| compound | symmetry | functional | result |
|---|---|---|---|
| rhombohedral ZnCoF6 | R-3 | r2SCAN+U | energy above hull 0.0 meV/atom; density 4.40 g/cm³ |
| hexagonal Y3Pd2PtSn3 | P-62m | r²SCAN | absorption of a small sphere in water (400 to 700 nm) 13 μm²/μm³; absorption of a small sphere in water (700 to 1350 nm) 2.8 μm²/μm³ |